First-principles data

monoclinic Al4P2AsSb (space group Pm, No. 6) by PET-OMat-S+D3(BJ) (machine-learned potential) => E_f -0.35 eV per atom
trigonal Al4TeSeS2 (space group P3m1, No. 156), P3m1 order with 12% unlike pairs by PBEsol+D3(BJ) (remark: doubtful: it includes the strain energy of another functional's geometry) => E_f -0.61 eV per atom
tetragonal BaCaHf2O6 (space group P4/mmm, No. 123) by MACE-MPA-0 (machine-learned potential) => E_f -3.47 eV per atom
monoclinic K2Sb4S7 (space group C2/c, No. 15) by DFT-r2SCAN => E_f -0.67 eV per atom
tetragonal Pb2TiSnO6 (space group P4/mmm, No. 123) by SCAN (remark: doubtful: it includes the strain energy of another functional's geometry) => E_f -2.04 eV per atom
trigonal WZrSe4 (space group P3m1, No. 156) by r2SCAN+rVV10 => E_f -0.87 eV per atom
trigonal WMoSe2Te2 (space group P3m1, No. 156) by rVV10 => E_f -0.27 eV per atom
PbSi4CGe4 (space group R3m) by PET-MAD-S 1.6 (machine-learned potential) => E_f 0.37 eV per atom